First-principles data

ScGaN2 in P3m1 | PBE | ρ: 4.50 g/cc | energy relative to competing phases: 193 meV atom⁻¹ | crystal binding energy relative to isolated atoms: 5.31 eV per atom
BaCa2N2 in P-3m1 | r2SCAN | ρ: 4.08 g/cc | energy relative to competing phases: 73 meV atom⁻¹ | crystal binding energy relative to isolated atoms: 3.92 eV per atom
TaSCl in R3m | r2SCAN | ρ: 6.85 g/cc | energy relative to competing phases: 50 meV atom⁻¹ | crystal binding energy relative to isolated atoms: 5.40 eV per atom
PaNSe in P4/nmm | r2SCAN | ρ: 10.11 g/cc | energy relative to competing phases: -218 meV atom⁻¹ | crystal binding energy relative to isolated atoms: 6.58 eV per atom
Ni3Fe3O8 in Imm2 | r²SCAN+U | ρ: 5.43 g/cc | energy relative to competing phases: 40 meV atom⁻¹
CrSCl in P-31m | r²SCAN+rVV10 | ρ: 3.53 g/cc | crystal binding energy relative to isolated atoms: 3.94 eV per atom
gamma-In2Se3 | r2SCAN | ρ: 5.18 g/cc | energy relative to competing phases: -24 meV atom⁻¹ | crystal binding energy relative to isolated atoms: 3.17 eV per atom; vs observed: In2Se3 (orthorhombic): density 5.67 g/cm³; In2Se3 (phase not stated): cohesive energy 3.05 eV per atom (heats of formation)
CsFeVO4 in I-4 | PBE | ρ: 3.44 g/cc | energy relative to competing phases: 12 meV atom⁻¹ | crystal binding energy relative to isolated atoms: 5.36 eV per atom | density of states at the Fermi level: 0.51 per eV per atom
Mo3Ni3Ge2P in P-62m | r2SCAN | ρ: 9.12 g/cc | energy relative to competing phases: 21 meV atom⁻¹ | crystal binding energy relative to isolated atoms: 4.98 eV per atom | density of states at the Fermi level: 0.62 per eV per atom
CoFeF6 in P21/c | r²SCAN+U | ρ: 3.83 g/cc | energy relative to competing phases: 1 meV atom⁻¹
Li4Sr3Si2N6 in C2/m | r2SCAN | ρ: 3.91 g/cc | crystal binding energy relative to isolated atoms: 4.39 eV per atom
ScAuSi in P-6m2 | r2SCAN | ρ: 8.46 g/cc | energy relative to competing phases: -58 meV atom⁻¹ | crystal binding energy relative to isolated atoms: 4.84 eV per atom | density of states at the Fermi level: 0.12 per eV per atom
AgAlTe2 in Pna21 | r2SCAN | ρ: 5.26 g/cc | energy relative to competing phases: -35 meV atom⁻¹ | crystal binding energy relative to isolated atoms: 3.19 eV per atom
Te6ICl2 in C2/m | r²SCAN+rVV10 | ρ: 5.01 g/cc | energy relative to competing phases: 46 meV atom⁻¹ | crystal binding energy relative to isolated atoms: 2.33 eV per atom
BaHgO2 in P6322 | r2SCAN | ρ: 7.25 g/cc | energy relative to competing phases: 48 meV atom⁻¹ | crystal binding energy relative to isolated atoms: 3.78 eV per atom
Mn2BeB2 in Cmmm | r2SCAN | ρ: 5.53 g/cc | density of states at the Fermi level: 0.42 per eV per atom
SrOs2O7 in I4/mmm | r2SCAN | ρ: 7.92 g/cc | energy relative to competing phases: 155 meV atom⁻¹ | crystal binding energy relative to isolated atoms: 5.22 eV per atom | density of states at the Fermi level: 0.34 per eV per atom
CsRb2NaBr4 in Pmm2 | r²SCAN+rVV10 | ρ: 3.48 g/cc | energy relative to competing phases: 50 meV atom⁻¹ | crystal binding energy relative to isolated atoms: 3.09 eV per atom
U2RuC2 in I4/mmm | r2SCAN | ρ: 13.41 g/cc | energy relative to competing phases: -49 meV atom⁻¹ | crystal binding energy relative to isolated atoms: 6.82 eV per atom
Rb4Cr3Cl10 in P-1 | r²SCAN+U+rVV10 | ρ: 3.08 g/cc | energy relative to competing phases: 27 meV atom⁻¹
LaThPS3 in P21/m | r2SCAN | ρ: 6.11 g/cc | energy relative to competing phases: 53 meV atom⁻¹ | crystal binding energy relative to isolated atoms: 5.74 eV per atom
Co2Al3F15 in P2/m | r²SCAN+U | ρ: 3.13 g/cc | energy relative to competing phases: 33 meV atom⁻¹
La2Hf2Ta2N5 in R3m | r2SCAN | ρ: 11.55 g/cc | energy relative to competing phases: 61 meV atom⁻¹ | crystal binding energy relative to isolated atoms: 7.01 eV per atom | density of states at the Fermi level: 0.36 per eV per atom
cubic perovskite SrNiO3 | r²SCAN+U | ρ: 5.73 g/cc | energy relative to competing phases: 130 meV atom⁻¹ | density of states at the Fermi level: 0.48 per eV per atom